compound & symmetry & case & method & remark & result \\
\hline
2H-aluminum nitride & - & lithium on the aluminum site, M_tot = 3 μ_B at q = +1, M_tot = 2 μ_B at q = 0, metastable state at q = 0 & r²SCAN & the spin is unsure; from an extrapolated curve; such values missed their lab check & reorganisation energy λ for q = +1, starting at the q = 0 equilibrium geometry 0.44 eV; mean number of phonons emitted (Huang–Rhys factor) on relaxing in charge state +1 from the charge 0 geometry 7.6 \\
carbon & Fd-3m & complex formed by a substitutional sulfur impurity and a hydrogen interstitial, spin-polarized, total moment 1 μB at charge state 0 and 0 μB at charge state -1 & r²SCAN & one charge would lose its carrier to a band; such values missed their lab check & reorganisation energy λ for q = 0, starting at the q = -1 equilibrium geometry 0.21 eV; mean number of phonons emitted (Huang–Rhys factor) on relaxing in charge state 0 from the charge -1 geometry 3.3; effective phonon energy at charge 0, 0/-1 configuration coordinate 63 meV; reorganisation energy λ for q = -1, starting at the q = 0 equilibrium geometry 0.14 eV; mean number of phonons emitted (Huang–Rhys factor) on relaxing in charge state -1 from the charge 0 geometry 2.5; effective phonon energy at charge -1, 0/-1 configuration coordinate 56 meV \\
zinc-blende gallium(III) arsenide & - & tungsten interstitial, spin-polarized, total moment 2 μB at charge state +2 and 1 μB at charge state +1 & HSE06 & such values missed their lab check & reorganisation energy λ for q = +2, starting at the q = +1 equilibrium geometry 0.17 eV; mean number of phonons emitted (Huang–Rhys factor) on relaxing in charge state +2 from the charge +1 geometry 14; effective phonon energy at charge +2, +2/+1 configuration coordinate 12 meV; reorganisation energy λ for q = +1, starting at the q = +2 equilibrium geometry 0.18 eV; mean number of phonons emitted (Huang–Rhys factor) on relaxing in charge state +1 from the charge +2 geometry 13; effective phonon energy at charge +1, +2/+1 configuration coordinate 13 meV \\
β-silicon nitride & - & tantalum interstitial, spin-polarized, total moment 3 μB at charge state +2 and 2 μB at charge state +1 & DD-r²SCAN & such values missed their lab check & reorganisation energy λ for q = +2, starting at the q = +1 equilibrium geometry 0.68 eV; mean number of phonons emitted (Huang–Rhys factor) on relaxing in charge state +2 from the charge +1 geometry 9.0; effective phonon energy at charge +2, +2/+1 configuration coordinate 64 meV; reorganisation energy λ for q = +1, starting at the q = +2 equilibrium geometry 0.63 eV; mean number of phonons emitted (Huang–Rhys factor) on relaxing in charge state +1 from the charge +2 geometry 8.5; effective phonon energy at charge +1, +2/+1 configuration coordinate 60 meV \\
rutile SnO2 & P42/mnm & Hg on Sn's site, net spin 2 μB at charge 0 and 1 μB at charge -1 & r²SCAN & such values missed their lab check & reorganisation energy λ for q = 0, starting at the q = -1 equilibrium geometry 0.65 eV; mean number of phonons emitted (Huang–Rhys factor) on relaxing in charge state 0 from the charge -1 geometry 12; effective phonon energy at charge 0, 0/-1 configuration coordinate 41 meV; reorganisation energy λ for q = -1, starting at the q = 0 equilibrium geometry 0.70 eV; mean number of phonons emitted (Huang–Rhys factor) on relaxing in charge state -1 from the charge 0 geometry 13; effective phonon energy at charge -1, 0/-1 configuration coordinate 42 meV \\
diamond cubic silicon & - & complex formed by a substitutional carbon impurity and a chlorine interstitial, spin-polarized, total moment 0 μB at charge state +1 and 1 μB at charge state 0 & HSE06 & such values missed their lab check & reorganisation energy λ for q = +1, starting at the q = 0 equilibrium geometry 0.21 eV; mean number of phonons emitted (Huang–Rhys factor) on relaxing in charge state +1 from the charge 0 geometry 7.7; effective phonon energy at charge +1, +1/0 configuration coordinate 27 meV; effective phonon energy at charge 0, +1/0 configuration coordinate 22 meV; photoluminescence linewidth at 0 K for recombination of a valence-band hole with the defect in charge state 0 0.18 eV \\
cubic yttrium(III) oxide & Ia-3 & aluminum on the yttrium site, Y site in a shell of 6 O, mean radius 2.28 Å, charge states 0 and -1 with net moments of 0 μB and 1 μB respectively & r²SCAN & such values missed their lab check & reorganisation energy λ for q = 0, starting at the q = -1 equilibrium geometry 1.22 eV; mean number of phonons emitted (Huang–Rhys factor) on relaxing in charge state 0 from the charge -1 geometry 32; effective phonon energy at charge 0, 0/-1 configuration coordinate 33 meV; effective phonon energy at charge -1, 0/-1 configuration coordinate 32 meV \\
tetragonal SrTiO3 & I4/mcm & Cu on Ti's site, net spin 1 μB at charge +2 and 0 μB at charge +1 & HISS & a lower electronic state was found; depends on the cell's size; may include a distortion of the host itself; such values missed their lab check & reorganisation energy λ for q = +2, starting at the q = +1 equilibrium geometry 1.07 eV; mean number of phonons emitted (Huang–Rhys factor) on relaxing in charge state +2 from the charge +1 geometry 32; effective phonon energy at charge +2, +2/+1 configuration coordinate 27 meV; reorganisation energy λ for q = +1, starting at the q = +2 equilibrium geometry 1.69 eV; mean number of phonons emitted (Huang–Rhys factor) on relaxing in charge state +1 from the charge +2 geometry 53; effective phonon energy at charge +1, +2/+1 configuration coordinate 28 meV \\
monoclinic zirconium oxide & P2_1/c & selenium on the oxygen site, O site with 4 Zr ligands, mean bond length 2.21 Å, net spin moment 0 μB when the charge is +6 and 1 μB when it is +5, metastable geometry at charge +6 & r²SCAN & it has rearranged away from the named sites; one charge is never the lowest (negative U); an unsure charge correction; such values missed their lab check & reorganisation energy λ for q = +5, starting at the q = +6 equilibrium geometry 2.93 eV \\
4H-SiC & P63mc & vanadium (V, which isn't a vacancy) on Si's site next to a vacancy of Si, on the hexagonal site of Si and the quasi-cubic site of Si, net spin 1 μB at charge 0 and 2 μB at charge -1 & HSE06 & the same atoms are lower as another defect; the spin is unsure; may be a broken-symmetry spin state; such values missed their lab check & reorganisation energy λ for q = 0, starting at the q = -1 equilibrium geometry 0.27 eV; mean number of phonons emitted (Huang–Rhys factor) on relaxing in charge state 0 from the charge -1 geometry 4.0; effective phonon energy at charge 0, 0/-1 configuration coordinate 54 meV; reorganisation energy λ for q = -1, starting at the q = 0 equilibrium geometry 0.26 eV; mean number of phonons emitted (Huang–Rhys factor) on relaxing in charge state -1 from the charge 0 geometry 4.0; effective phonon energy at charge -1, 0/-1 configuration coordinate 53 meV \\
α-quartz silicon dioxide & P3_221 & complex formed by carbon on the silicon site and a vacant oxygen site, M_tot = 0 μ_B at q = +2, M_tot = 1 μ_B at q = +1, metastable state at q = +1 & HSE06 & one charge is never the lowest (negative U); an unsure charge correction; such values missed their lab check & reorganisation energy λ for q = +2, starting at the q = +1 equilibrium geometry 2.67 eV; mean number of phonons emitted (Huang–Rhys factor) on relaxing in charge state +2 from the charge +1 geometry 47; effective phonon energy at charge +2, +2/+1 configuration coordinate 53 meV; reorganisation energy λ for q = +1, starting at the q = +2 equilibrium geometry 2.02 eV; mean number of phonons emitted (Huang–Rhys factor) on relaxing in charge state +1 from the charge +2 geometry 31; effective phonon energy at charge +1, +2/+1 configuration coordinate 61 meV \\
ordered Hf0.5Zr0.5O2 & Pc & complex formed by magnesium on the hafnium site and a hydrogen interstitial, M_tot = 1 μ_B at q = 0, M_tot = 0 μ_B at q = -1, metastable state at q = -1 & HISS & one charge is never the lowest (negative U); such values missed their lab check & reorganisation energy λ for q = 0, starting at the q = -1 equilibrium geometry 1.52 eV; mean number of phonons emitted (Huang–Rhys factor) on relaxing in charge state 0 from the charge -1 geometry 39; effective phonon energy at charge 0, 0/-1 configuration coordinate 34 meV; reorganisation energy λ for q = -1, starting at the q = 0 equilibrium geometry 1.60 eV; mean number of phonons emitted (Huang–Rhys factor) on relaxing in charge state -1 from the charge 0 geometry 37; effective phonon energy at charge -1, 0/-1 configuration coordinate 39 meV \\
zinc-blende boron phosphide & - & zirconium on the boron site & HSE06 & unreliable, as a larger cell changes the relaxation energy greatly; this method missed its lab check on levels & Franck–Condon relaxation energy on hole trapping by the 0 charge state 0.58 eV \\
wurtzite gallium(III) nitride & - & complex formed by calcium on the gallium site and cadmium on the gallium site, spin-polarized, total moment 0 μB at charge state 0 and 1 μB at charge state -1 & DD-r²SCAN & the spin is unsure; may be a broken-symmetry spin state; from an extrapolated curve; such values missed their lab check & reorganisation energy λ for q = 0, starting at the q = -1 equilibrium geometry 0.51 eV; mean number of phonons emitted (Huang–Rhys factor) on relaxing in charge state 0 from the charge -1 geometry 14 \\
hafnium dioxide & Pca2_1 & carbon on the oxygen site, O site with 4 Hf ligands, mean bond length 2.18 Å, net spin moment 0 μB when the charge is +4 and 1 μB when it is +3, metastable geometry at charge +3 & r²SCAN & it has rearranged away from the named sites; from an extrapolated curve; such values missed their lab check & reorganisation energy λ for q = +3, starting at the q = +4 equilibrium geometry 1.17 eV; mean number of phonons emitted (Huang–Rhys factor) on relaxing in charge state +3 from the charge +4 geometry 55 \\
beta-Ga2O3 & C2/m & N on O's site next to a vacancy of Ga, on the Ga site with 4 O neighbours at a mean 1.84 Å and the O site with 3 Ga neighbours at a mean 1.87 Å, net spin 0 μB at charge -2 and 1 μB at charge -3 & r²SCAN & one charge is never the lowest (negative U); a lower electronic state was found; the pair isn't bound at some charges; such values missed their lab check & reorganisation energy λ for q = -2, starting at the q = -3 equilibrium geometry 1.49 eV \\
rutile titania & - & molybdenum on the titanium site, spin-polarized, total moment 0 μB at charge state +2 and 1 μB at charge state +1 & r²SCAN & depends on the cell's size; such values missed their lab check & reorganisation energy λ for q = +2, starting at the q = +1 equilibrium geometry 0.90 eV; mean number of phonons emitted (Huang–Rhys factor) on relaxing in charge state +2 from the charge +1 geometry 22; effective phonon energy at charge +2, +2/+1 configuration coordinate 33 meV; effective phonon energy at charge +1, +2/+1 configuration coordinate 28 meV \\
wurtzite zinc(II) oxide & - & complex formed by silver on the zinc site and a vacant oxygen site, spin-polarized, total moment 1 μB at charge state +2 and 0 μB at charge state +1 & HSE06 & from an extrapolated curve; such values missed their lab check & reorganisation energy λ for q = +2, starting at the q = +1 equilibrium geometry 0.81 eV \\
c-boron nitride & - & vacant boron site, spin-polarized, total moment 2 μB at charge state -1 and 1 μB at charge state -2 & DD-r²SCAN & such values missed their lab check & reorganisation energy λ for q = -1, starting at the q = -2 equilibrium geometry 0.53 eV; mean number of phonons emitted (Huang–Rhys factor) on relaxing in charge state -1 from the charge -2 geometry 5.0; effective phonon energy at charge -1, -1/-2 configuration coordinate 94 meV; reorganisation energy λ for q = -2, starting at the q = -1 equilibrium geometry 0.56 eV; mean number of phonons emitted (Huang–Rhys factor) on relaxing in charge state -2 from the charge -1 geometry 4.7; effective phonon energy at charge -2, -1/-2 configuration coordinate 109 meV \\
IGZO & P2/m & complex formed by tin on the indium site and a zinc-on-gallium antisite, cation-ordered model, 6-fold O-coordinated In site, mean neighbour distance 2.19 Å, spin moment 1 μB at charge +1 and 0 μB at charge 0 & DD-r²SCAN & such values missed their lab check & reorganisation energy λ for q = +1, starting at the q = 0 equilibrium geometry 0.95 eV; mean number of phonons emitted (Huang–Rhys factor) on relaxing in charge state +1 from the charge 0 geometry 29; effective phonon energy at charge +1, +1/0 configuration coordinate 28 meV; reorganisation energy λ for q = 0, starting at the q = +1 equilibrium geometry 1.24 eV; mean number of phonons emitted (Huang–Rhys factor) on relaxing in charge state 0 from the charge +1 geometry 34; effective phonon energy at charge 0, +1/0 configuration coordinate 32 meV \\
alpha-quartz GeO2 & P3121 & N on O's site, net spin 1 μB at charge 0 and 0 μB at charge -1 & r²SCAN & such values missed their lab check & reorganisation energy λ for q = 0, starting at the q = -1 equilibrium geometry 1.05 eV; mean number of phonons emitted (Huang–Rhys factor) on relaxing in charge state 0 from the charge -1 geometry 29; effective phonon energy at charge 0, 0/-1 configuration coordinate 30 meV; reorganisation energy λ for q = -1, starting at the q = 0 equilibrium geometry 1.09 eV; mean number of phonons emitted (Huang–Rhys factor) on relaxing in charge state -1 from the charge 0 geometry 28; effective phonon energy at charge -1, 0/-1 configuration coordinate 33 meV \\
α-aluminium oxide & - & copper on the aluminum site, spin-polarized, total moment 1 μB at charge state -1 and 0 μB at charge state -2 & HSE06 & such values missed their lab check & reorganisation energy λ for q = -1, starting at the q = -2 equilibrium geometry 1.60 eV; mean number of phonons emitted (Huang–Rhys factor) on relaxing in charge state -1 from the charge -2 geometry 41; effective phonon energy at charge -1, -1/-2 configuration coordinate 32 meV; reorganisation energy λ for q = -2, starting at the q = -1 equilibrium geometry 1.53 eV; mean number of phonons emitted (Huang–Rhys factor) on relaxing in charge state -2 from the charge -1 geometry 49; effective phonon energy at charge -2, -1/-2 configuration coordinate 25 meV \\
zinc-blende gallium(III) phosphide & F-43m & chlorine on the phosphorus site, spin-polarized, total moment 1 μB at charge state +1 and 0 μB at charge state 0 & HISS & one charge is never the lowest (negative U); such values missed their lab check & reorganisation energy λ for q = +1, starting at the q = 0 equilibrium geometry 1.58 eV; reorganisation energy λ for q = 0, starting at the q = +1 equilibrium geometry 0.53 eV \\
2H-MoS2 & P63/mmc & Ti on Mo's site, net spin 0 μB at charge 0 and 1 μB at charge -1 & HISS & such values missed their lab check & reorganisation energy λ for q = 0, starting at the q = -1 equilibrium geometry 0.03 eV; mean number of phonons emitted (Huang–Rhys factor) on relaxing in charge state 0 from the charge -1 geometry 1.0; effective phonon energy at charge 0, 0/-1 configuration coordinate 27 meV; reorganisation energy λ for q = -1, starting at the q = 0 equilibrium geometry 0.02 eV; mean number of phonons emitted (Huang–Rhys factor) on relaxing in charge state -1 from the charge 0 geometry 0.69; effective phonon energy at charge -1, 0/-1 configuration coordinate 23 meV \\